A Hf vacancy defect (Vac$_{Hf}$) in hafnium silicide (Hf$_{2}$Si) (space group I4/mcm) was studied in PBEsol + transition-state theory with r²SCAN vibrations (remark: the same calculation in r2SCAN missed its lab check on diffusion in compounds), where its log10 D$_{defect}$ (cm²/s) at 300 °C, in-plane (⊥ c) equals -17.8. the Al adatom on the Al$_{4}$Ca(101) surface terminated by Al atoms (bulk space group I4/mmm) (ideal cut, lowest-energy termination) was studied in RPBE + transition-state theory with r²SCAN vibrations (remark: the same calculation in r2SCAN missed its lab check on pure metals' adatoms; this ideal face wouldn't be stable in equilibrium), where its log₁₀(D$_{∥}$ / cm² s⁻¹) of the defect at 300 °C, parallel to [010] equals -5.5. the Al adatom on CuAl(001) (C2/m, Al/Cu termination) (ideal cut, lowest-energy termination, cell with β = 125°) was studied in r²SCAN + transition-state theory with r²SCAN vibrations (remark: this method missed its lab check on pure metals' adatoms), where its log₁₀(D$_{∥}$ / cm² s⁻¹) of the defect at 300 °C, parallel to [0-10] equals -6.7, its log10(δD_s / cm³ s⁻¹) at 100 °C along [0-10], stoichiometric crystal equals -22.4, its log10(δD_s / cm³ s⁻¹) at 300 °C along [0-10], stoichiometric crystal equals -18.1 and its log10(δD_s / cm³ s⁻¹) at 400 °C along [0-10], stoichiometric crystal equals -16.9. Within r²SCAN + transition-state theory with r²SCAN vibrations, a native Cu interstitial (Cu$_{i}$) in Cu$_{3}$Al intermetallic (space group Pmmn) (with the a axis shorter than b) (remark: this method missed its lab check on diffusion in compounds) is found to have a base-10 logarithm of the c-axis defect diffusivity in cm²/s at 300 °C of -3.4. Within PBEsol + transition-state theory with r²SCAN vibrations, a native Zr interstitial (Zr$_{i}$) in zirconium silicide (Zr$_{2}$Si) (space group I4/mcm) (remark: the same calculation in r2SCAN missed its lab check on diffusion in compounds) is found to have a base-10 logarithm of the c-axis defect diffusivity in cm²/s at 300 °C of -5.1. Interstitial Ni in Al3Ni (space group Pnma) was studied in r²SCAN + transition-state theory with r²SCAN vibrations (remark: this method missed its lab check on diffusion in compounds), where its log10(D$_{defect}$,a / cm² s⁻¹) at 300 °C equals -13.6. An Al vacancy defect (Vac$_{Al}$) in IrAl intermetallic (space group Pm-3m) was studied in r²SCAN + transition-state theory with r²SCAN vibrations (remark: this method missed its lab check on diffusion in compounds), where its log10(D$_{defect}$ / cm² s⁻¹) at 300 °C equals -22.9. Within RPBE + transition-state theory with r²SCAN vibrations, Pd on Al's site paired with one Al vacancy in Pd$_{2}$Al$_{3}$ intermetallic (space group P-3m1) (remark: the same calculation in r2SCAN missed its lab check on diffusion in compounds; its lowest form is 2 × Al vacancy plus Pd interstitial; a lower path may exist) is found to have a log10 D$_{defect}$ (cm²/s) at 300 °C, in-plane (⊥ c) of -10.6. the Al vacancy on Al/Ru-terminated Os2Al3-type Ru2Al3(112) (ideal cut, lowest-energy termination) was studied in RPBE + transition-state theory with r²SCAN vibrations (remark: the same calculation in r2SCAN missed its lab check on pure metals' adatoms; this ideal face wouldn't be stable in equilibrium; uses lower magnetic states in which it wasn't relaxed), where its log₁₀(D$_{∥}$ / cm² s⁻¹) of the defect at 300 °C, parallel to [-110] equals -10.1, its log10(δD_s / cm³ s⁻¹) at 100 °C along [-110], stoichiometric crystal equals -35.4, its log10(δD_s / cm³ s⁻¹) at 300 °C along [-110], stoichiometric crystal equals -26.6 and its log10(δD_s / cm³ s⁻¹) at 400 °C along [-110], stoichiometric crystal equals -24.2. the Au adatom on Al/Au-terminated fluorite AuAl2(110) (ideal cut) was studied in r²SCAN + transition-state theory with r²SCAN vibrations (remark: this method missed its lab check on pure metals' adatoms; may depend on the cell's size; this ideal face wouldn't be stable in equilibrium), where its log₁₀(D$_{∥}$ / cm² s⁻¹) of the defect at 300 °C, parallel to [-110] equals -8.9. the Al vacancy on Al-terminated CsCl-type RuAl(111) (ideal cut, lowest-energy termination) was studied in r²SCAN + transition-state theory with r²SCAN vibrations (remark: this method missed its lab check on pure metals' adatoms; this ideal face wouldn't be stable in equilibrium; uses lower magnetic states in which it wasn't relaxed), where its log10 D$_{defect}$ (cm²/s) at 300 °C equals -11.9, its log₁₀ δD (surface mass transport, cm³/s, 100 °C, stoichiometric) equals -32.0, its log₁₀ δD (surface mass transport, cm³/s, 300 °C, stoichiometric) equals -24.8 and its log₁₀ δD (surface mass transport, cm³/s, 400 °C, stoichiometric) equals -22.8. Within PBEsol + transition-state theory with r²SCAN vibrations, Si on Ni's site paired with one Ni vacancy in nickel silicide (Ni$_{2}$Si) (space group Pnma) (remark: the same calculation in r2SCAN missed its lab check on diffusion in compounds) is found to have a log10(D$_{defect}$,a / cm² s⁻¹) at 300 °C of -14.7. the Ni vacancy on Al-terminated D513 Ni2Al3(10-10) (ideal cut, lowest-energy termination) was studied in PBEsol + transition-state theory with r²SCAN vibrations (remark: the same calculation in r2SCAN missed its lab check on pure metals' adatoms; its lowest form is Al vacancy plus Al on Ni's site; a lower path may exist), where its log10 of the defect diffusion coefficient in cm²/s at 300 °C perpendicular to [010] equals -22.0, its decimal logarithm of the thickness-weighted surface mass diffusivity δD in cm³/s at 100 °C, across [010], in the stoichiometric crystal equals -43.6, its decimal logarithm of the thickness-weighted surface mass diffusivity δD in cm³/s at 300 °C, across [010], in the stoichiometric crystal equals -31.1 and its decimal logarithm of the thickness-weighted surface mass diffusivity δD in cm³/s at 400 °C, across [010], in the stoichiometric crystal equals -27.7. Within RPBE + transition-state theory with r²SCAN vibrations, a Ti vacancy defect (Vac$_{Ti}$) in titanium silicide (TiSi) (space group Pnma) (remark: the same calculation in r2SCAN missed its lab check on diffusion in compounds) is found to have a base-10 logarithm of the c-axis defect diffusivity in cm²/s at 300 °C of -29.4. the Ta vacancy on CuAl$_{2}$-structured Ta$_{2}$Si(211) with Si termination (top atoms shifted to the lowest form found in the cut's own cell) was studied in r²SCAN + transition-state theory with r²SCAN vibrations (remark: this method missed its lab check on pure metals' adatoms; a lower path may exist; a lower form of the defect may exist; may include the magnetism of the slab's underside; uses lower magnetic states in which it wasn't relaxed; this form of the face wouldn't be stable in equilibrium), where its log₁₀(D$_{∥}$ / cm² s⁻¹) of the defect at 300 °C, parallel to [-111] equals -39.8, its log10(δD_s / cm³ s⁻¹) at 100 °C along [-111], stoichiometric crystal equals -88.4, its log10(δD_s / cm³ s⁻¹) at 300 °C along [-111], stoichiometric crystal equals -61.0 and its log10(δD_s / cm³ s⁻¹) at 400 °C along [-111], stoichiometric crystal equals -53.4. a vacant Si site on the Si-terminated (011) facet of PdSi (structure type MnP) (ideal cut, lowest-energy termination) was studied in PBEsol + transition-state theory with r²SCAN vibrations (remark: the same calculation in r2SCAN missed its lab check on pure metals' adatoms; this ideal face wouldn't be stable in equilibrium), where its log10 of the defect diffusion coefficient in cm²/s at 300 °C perpendicular to [100] equals -13.3, its decimal logarithm of the thickness-weighted surface mass diffusivity δD in cm³/s at 100 °C, across [100], in the stoichiometric crystal equals -32.5, its decimal logarithm of the thickness-weighted surface mass diffusivity δD in cm³/s at 300 °C, across [100], in the stoichiometric crystal equals -24.7 and its decimal logarithm of the thickness-weighted surface mass diffusivity δD in cm³/s at 400 °C, across [100], in the stoichiometric crystal equals -22.6. A native Zr interstitial (Zr$_{i}$) in ZrAl intermetallic (space group Cmcm) was studied in r²SCAN + transition-state theory with r²SCAN vibrations (remark: this method missed its lab check on diffusion in compounds; its lowest form is Zr on Al's site plus Al interstitial), where its log10 D$_{d}$ ∥ b (defect diffusivity in cm²/s, T = 300 °C) equals -13.3. A Hf vacancy defect (Vac$_{Hf}$) in HfAl intermetallic (space group Cmcm) was studied in PBEsol + transition-state theory with r²SCAN vibrations (remark: the same calculation in r2SCAN missed its lab check on diffusion in compounds), where its log10(D$_{defect}$,a / cm² s⁻¹) at 300 °C equals -17.5. A native Mo interstitial (Mo$_{i}$) in Al$_{8}$Mo$_{3}$ intermetallic (space group C2/m) (cell with β = 101°) was studied in r²SCAN + transition-state theory with r²SCAN vibrations (remark: this method missed its lab check on diffusion in compounds; its lowest form is Mo on Al's site plus Al interstitial; a lower path may exist), where its log10(D$_{defect}$,a / cm² s⁻¹) at 300 °C equals -11.0. surface V_Rh on RhSi(010) (MnP prototype, Rh/Si termination) (ideal cut) was studied in RPBE + transition-state theory with r²SCAN vibrations (remark: the same calculation in r2SCAN missed its lab check on pure metals' adatoms), where its log₁₀(D$_{∥}$ / cm² s⁻¹) of the defect at 300 °C, parallel to [100] equals -8.2, its log10(δD_s / cm³ s⁻¹) at 100 °C along [100], stoichiometric crystal equals -29.1, its log10(δD_s / cm³ s⁻¹) at 300 °C along [100], stoichiometric crystal equals -21.6 and its log10(δD_s / cm³ s⁻¹) at 400 °C along [100], stoichiometric crystal equals -19.6. Within PBEsol + transition-state theory with r²SCAN vibrations, a native Al interstitial (Al$_{i}$) in Al$_{3}$Zr intermetallic (space group I4/mmm) (D023 structure) (remark: the same calculation in r2SCAN missed its lab check on diffusion in compounds) is found to have a log10 D$_{defect}$ (cm²/s) at 300 °C, in-plane (⊥ c) of -8.0. Within PBEsol + transition-state theory with r²SCAN vibrations, the Cu vacancy on Al/Cu-terminated D513 Cu2Al3(11-20) (ideal cut) (remark: the same calculation in r2SCAN missed its lab check on pure metals' adatoms; this ideal face wouldn't be stable in equilibrium) is found to have a log10 of the defect diffusion coefficient in cm²/s at 300 °C perpendicular to [001] of -11.3, a decimal logarithm of the thickness-weighted surface mass diffusivity δD in cm³/s at 100 °C, across [001], in the stoichiometric crystal of -30.1, a decimal logarithm of the thickness-weighted surface mass diffusivity δD in cm³/s at 300 °C, across [001], in the stoichiometric crystal of -22.6 and a decimal logarithm of the thickness-weighted surface mass diffusivity δD in cm³/s at 400 °C, across [001], in the stoichiometric crystal of -20.5. A native Au interstitial (Au$_{i}$) in AuAl intermetallic (space group P2$_{1}$/m) (cell with β = 92°) was studied in PBEsol + transition-state theory with r²SCAN vibrations (remark: the same calculation in r2SCAN missed its lab check on diffusion in compounds), where its log10 of the defect's own diffusion coefficient in cm²/s at 300 °C across (100) equals -10.0. Within r²SCAN + transition-state theory with r²SCAN vibrations, an Al vacancy defect (Vac$_{Al}$) in Al$_{2}$Lu intermetallic (space group Fd-3m) (remark: this method missed its lab check on diffusion in compounds) is found to have a log10(D$_{defect}$ / cm² s⁻¹) at 300 °C of -9.5.